Experiment gives ZrO2 (tetragonal, P42/nmc) at ambient pressure a band gap of 5.8 eV. At the GGA-PBEsol level, zirconia (ZrO2) in P42/nmc, No. 137 (at 4 GPa) shows a calculated band gap of 4.02 eV.
In experiments on Si0.5Ge0.5 (alloy, amorphous), the optical gap is 1.45 eV (film, hydrogenated a-Si,Ge:H, about 50 at.% Ge, glow discharge, Tauc plot). According to GLLB-SC, zinc-blende SiGe (-0.75% biaxial strain in the (001) plane) has a calculated band gap of 0.91 eV.
According to PBE0@PBE, SnHfO3 in R-3 (-4.5% biaxial strain in the (0001) plane) has a calculated band gap of 3.36 eV.
According to GGA-PBEsol, ScCu2AlO4 in P-3m1, No. 164 has a calculated band gap of 1.73 eV.
At the GGA-PBE level, CaHfO2S in P4/mmm, No. 123 (at 3 GPa) shows a calculated band gap of 2.17 eV.
According to GGA-PBE, Hf2Zr2NbN5 in I4/mmm, No. 139 (+2% biaxial strain in the (110) plane, other dimensions held) has a calculated band gap of 0.00 eV.
According to HSE06@PBE, lithium formate monohydrate (LiCH3O3) (at 1 GPa) has a calculated band gap of 7.27 eV.
According to GGA-PBE, MgZn5O6 in P-4m2 has a calculated band gap of 0.94 eV.